Calculated properties

BaMg2Sb2 [P-3m1, #164] by r2SCAN+rVV10 -> magnetization M 0.00 μ_B/atom
Na2Ni3Mn2Sn2O10 [P-1, #2] by PBE0 -> formation energy -1.67 eV per atom
MgMn2Rh2P4 [P2_1/m, #11] by r2SCAN+rVV10 -> formation energy -0.64 eV per atom
Hf25Zr6FeC32 [Pm-3m, #221] by DFT (PBEsol) -> B_0 245 GPa
Cu3Zn2Ga3S8 [P-4, #81] by DFT (r2SCAN) -> magnetization M 0.00 μ_B/atom
Ca2RuIn [R3m, #160] by DFT (r2SCAN) -> magnetization M 0.01 μ_B/atom
AcCuO3 [Pm-3m, #221] by DFT (r2SCAN) -> highest magnetic moment on any atom 0.66 μ_B, magnetisation μ_0M 0.00 T, magnitude of the spin polarisation P at the Fermi energy 0.00 %, energy by which FM order is favored over the best competing order -43 meV per magnetic atom
Na2ZrTeO6 [P2_1/c, #14] by hybrid DFT (HSE06) -> mean atomic volume 11.9 Å3/atom